DFT results

Nb4SnC2P in P-6m2, hexagonal, In substitutional on Sn, 1 out of 4
functional: GGA-PBEsol
density of states within about 0.4 eV of the Fermi level: 0.420 states/eV per atom

WTiSiC3 in P3m1, trigonal
functional: optB86b-vdW
density of states within about 0.4 eV of the Fermi level: 0.385 states/eV per atom

ScTi7Ni4 in Cm, far pair
functional: HISS
density of states within about 0.4 eV of the Fermi level: 0.429 states/eV per atom

Au2Ag2Ga in C2/c, monoclinic
functional: v2-sregTM
density of states within about 0.4 eV of the Fermi level: 0.298 states/eV per atom